Calculated properties

We ran PBE0@PBE on a 2D sheet of GaInSSe (isotropic in-plane strain of -1%) and found that its ionization potential is 6.86 eV.

When Ir₂CoRuSi₈ (P2/m, no. 10) is calculated with GGA-PBE, the density is 7.184 g/cm³, the mean distance to the nearest neighbour is 2.369 Å, the lattice constant a is 6.975 Å, the lattice constant b is 3.885 Å, the lattice constant c is 7.017 Å and the β of the conventional cell is 110.8 °.

When CuAgSe (P4/nmm, no. 129) (uniaxial ε_[110] = +1.5%, ε_⊥ = 0) is calculated with GGA-PBEsol, the theoretical band gap is 0.00 eV.

We ran r²SCAN on GeTa₂C₂Sn (P3m1, no. 156) (-1% equibiaxial strain in (0001)) and found that its density of states within about 0.2 eV of the Fermi level is 0.449 states/eV per atom.